Simulation summary

According to TASK on r²SCAN geometries, O-doped AlP (F-43m, 3.8×10²⁰ cm⁻³, 1.56% of P sites substituted) (neutral impurities periodically arranged on sites of 3m symmetry, undoped crystal's r2SCAN cell dimensions, no spin-orbit interaction) (remark: not checked against measurements; other states lie between the host-like edges) has a theoretical doping-induced band gap change between the host-like band edges of 0.024 eV.

According to HSE06 on r²SCAN geometries, MgZnO2 (Pmc21) with Ga replacing 12.5% of the Zn atoms, i.e. 2.6×10²¹ Ga atoms per cm³ (chemically ordered alloy, periodic neutral impurities, r2SCAN lattice of the undoped host, spin-orbit coupling neglected) (remark: this method missed its lab check) has a theoretical doping-induced band gap change between the host-like band edges of -0.334 eV.

At the r²SCAN level, Si:Be (Fd-3m, [Be] = 7.7×10²⁰ cm⁻³, 1.56% of Si sites) (neutral dopants in a periodic supercell, undoped r2SCAN lattice parameters, without SOC) (remark: the same calculation in HSE06 missed its lab check) shows a theoretical doping-induced band gap change between the host-like band edges of -0.111 eV.

According to r²SCAN, anatase TiO2 (I41/amd) doped with Si on 3.12% of the Ti sites (9.1×10²⁰ cm⁻³) (neutral dopants in a periodic supercell, undoped r2SCAN lattice parameters, without SOC) (remark: the same calculation in HSE06 missed its lab check; other states lie between the host-like edges) has a theoretical doping-induced band gap change between the host-like band edges of 0.017 eV.